DFT results

According to HISS, an O vacancy with added F near the interface of amorphous HfO2 on amorphous SiO2 (model 2) (0.3 Å into the amorphous HfO2 from interface 1) (remark: one site in one model; a lower structure may be missing; not checked against measurements) has a binding energy of F relative to a free F atom (positive if bound), Fermi level at the VBM of amorphous HfO2 of 2.04 eV and a binding energy of F relative to a free F atom (positive if bound), Fermi level at midgap of amorphous HfO2 of 5.22 eV.